DFT results

Q: What does r²SCAN give for cubic AgNiLa4(110) (space group F-43m) (no spin)?
A: The γ_surf is 0.85 J/m2.

Q: What does r²SCAN give for the (11-23) surface of Ni4As3P2 (space group P-6m2) (no spin)?
A: The γ_surf is 0.98 J/m2.

Q: What does r²SCAN give for tetragonal TiGeSb(001) (space group P4/nmm)?
A: The γ_surf is 0.89 J/m2.

Task: estimate the r²SCAN result for hexagonal Re3WSc2(10-13) (space group P63/mmc).
Answer: γ_surf 2.79 J/m2

Task: estimate the r²SCAN result for the (11-23) surface of ScZr2Ni2 (space group R-3) (no spin).
Answer: γ_surf 1.73 J/m2

Q: What does r²SCAN give for the (11-2) surface of BaLa2Ir2H12Te (space group C2/m) (remark: perhaps lowered by a distortion)?
A: The γ_surf is 0.51 J/m2.

Q: What does r2SCAN+rVV10 give for CuAu-ordered GaInSb2(100) (space group P-4m2)?
A: The γ_surf is 0.60 J/m2.

Task: estimate the r2SCAN+rVV10 result for tetragonal GaB3As4(102) (space group I-42m).
Answer: γ_surf 1.22 J/m2